* monoclinic BaV3O8 [P2_1/m], evaluated at temperature T = 300 K: r2SCAN+U lattice thermal conductivity within one 100 nm grain (a) 1.4 W/(m K), lattice thermal conductivity within one 100 nm grain (b) 2.2 W/(m K)
* kosnarite (KZP), evaluated at temperature T = 300 K: r2SCAN meta-GGA lattice thermal conductivity within one 100 nm grain (a) 1.5 W/(m K), lattice thermal conductivity within one 100 nm grain (b) 1.5 W/(m K), lattice thermal conductivity within one 100 nm grain (c) 1.3 W/(m K)
* rhombohedral rhodium sulphate (Rh2(SO4)3) [R-3], evaluated at temperature T = 600 K: r2SCAN meta-GGA lattice thermal conductivity within one 100 nm grain (a) 1.4 W/(m K), lattice thermal conductivity within one 100 nm grain (b) 1.4 W/(m K), lattice thermal conductivity within one 100 nm grain (c) 1.5 W/(m K)
* moganite-type aluminum orthophosphate, evaluated at temperature T = 300 K: r2SCAN meta-GGA lattice thermal conductivity within one 100 nm grain (a) 4.8 W/(m K), lattice thermal conductivity within one 100 nm grain (b) 2.1 W/(m K), lattice thermal conductivity within one 100 nm grain (c) 4.2 W/(m K)
* β-vanadium oxysulfate [Pnma], evaluated at temperature T = 300 K: r2SCAN+U lattice thermal conductivity within one 100 nm grain (a) 3.7 W/(m K), lattice thermal conductivity within one 100 nm grain (b) 4.7 W/(m K), lattice thermal conductivity within one 100 nm grain (c) 2.1 W/(m K)
* tetragonal Rb2MnH5 [P4/mmm], evaluated at temperature T = 300 K: r2SCAN meta-GGA lattice thermal conductivity within one 100 nm grain (a) 1.7 W/(m K), lattice thermal conductivity within one 100 nm grain (b) 1.7 W/(m K), lattice thermal conductivity within one 100 nm grain (c) 2.4 W/(m K)
* UB2O6 [C2/c], at 300 K: r2SCAN+rVV10 lattice thermal conductivity within one 100 nm grain (a) 3.8 W/(m K), lattice thermal conductivity within one 100 nm grain (b) 9.1 W/(m K), lattice thermal conductivity within one 100 nm grain (c) 1.9 W/(m K)
* YO(NO3) [Pcca], at 300 K: r2SCAN+rVV10 lattice thermal conductivity within one 100 nm grain (a) 4.3 W/(m K), lattice thermal conductivity within one 100 nm grain (b) 0.97 W/(m K), lattice thermal conductivity within one 100 nm grain (c) 4.6 W/(m K)
* Ba3Co(CN)3 [P63/m], at 300 K: r2SCAN meta-GGA lattice thermal conductivity within one 100 nm grain (c) 3.3 W/(m K)
* orthorhombic gallium orthoarsenate (GaAsO4) [C222_1], evaluated at temperature T = 600 K: r2SCAN meta-GGA lattice thermal conductivity within one 100 nm grain (a) 2.2 W/(m K), lattice thermal conductivity within one 100 nm grain (b) 2.2 W/(m K), lattice thermal conductivity within one 100 nm grain (c) 3.6 W/(m K)
* rhombohedral KBOC (K3B6O10Cl) [R3m], evaluated at temperature T = 300 K: r2SCAN meta-GGA lattice thermal conductivity within one 100 nm grain (a) 1.7 W/(m K), lattice thermal conductivity within one 100 nm grain (b) 1.7 W/(m K), lattice thermal conductivity within one 100 nm grain (c) 1.6 W/(m K)
* monoclinic SbB3O6 [C2], evaluated at temperature T = 300 K: r2SCAN meta-GGA lattice thermal conductivity within one 100 nm grain (a) 7.7 W/(m K), lattice thermal conductivity within one 100 nm grain (b) 3.3 W/(m K), lattice thermal conductivity within one 100 nm grain (c) 3.5 W/(m K)